Computed values

thorium digermanide (ThGe2) (space group Cmmm, #65), (1 3 0) surface by r2SCAN -> E_surf 1.02 J/m2
double perovskite Ca2FeMoO6 by r2SCAN -> G-modulus 84 GPa, tensile modulus 216 GPa
lanthanum lutetium oxide (LaLuO3) (space group Pnma, #62), (1 0 0) surface by the study of adsorption in HSE06 (starting from r2SCAN's structures) -> OH adsorption energy (HSE06) 0.93 eV
Cd4TeSe2S (space group I-42m, #121), against: CdS by G₀W₀@r2SCAN -> one-shot GW band gap 1.77 eV